AlN [#194], started as NiAs type
functional: GW (G0W0 from PBE)
calculated E_g: 6.35 eV
observed: AlN (wurtzite, P63mc): band gap 6.02 eV (298 K)

SnPtS₄ [#10], +2% biaxial strain in the (100) plane
functional: PBE
remark: doubtful: it includes the strain energy of another functional's geometry
strain energy E_s: 2.309 meV atom⁻¹

Ba3CdF8 [Pm-3m]
functional: PET-MAD-S 1.6 (machine-learned potential)
speed of sound (longitudinal, polycrystalline): 4.280 km/s
polycrystalline shear wave velocity: 2.031 km/s
θ_D from the mean sound velocity: 259.8 K

Li2NbBiO6 [R3]
functional: PBE
remark: doubtful
orientationally averaged effective hole mass (harmonic average): 2.116 m₀

DyPtBi [F-43m]
functional: PBEsol
electronic DOS in a window of about ±0.2 eV centered on the Fermi energy: 2.888 states/eV per atom
average v_F: 0.506 10⁵ m/s
spin polarization P close to the Fermi level: -93.70 %
highest spin moment of any atom: 4.770 μ_B
Hill-averaged shear modulus G_H: 38.32 GPa
VRH Young's modulus: 100.6 GPa

In₂SbBr [#187], at 4 GPa
functional: PBEsol+D3(BJ)
calculated E_g: 0.00 eV

TiSi [#225]
functional: SCAN
electronic DOS in a window of about ±0.2 eV centered on the Fermi energy: 0.244 states/eV per atom
average v_F: 3.707 10⁵ m/s

TaVCN [#156]
functional: LDA
electronic DOS in a window of about ±0.2 eV centered on the Fermi energy: 0.648 states/eV per atom
average v_F: 2.919 10⁵ m/s

ordered Cd₀.₅Hg₀.₅Se₀.₅Te₀.₅ [#156]
functional: PBEsol
volume per atom: 31.5 Å3/atom

InSe, sheet
functional: r²SCAN+D4
calculated lowest direct band-gap energy E_dir: 2.081 eV

TiVSi4 [F222], at 3 GPa
functional: r²SCAN
electronic DOS in a window of about ±0.2 eV centered on the Fermi energy: 0.307 states/eV per atom

NiCu₅ [#12], +2% biaxial strain in the (001) plane
functional: PBEsol
volume per atom: 11.4 Å3/atom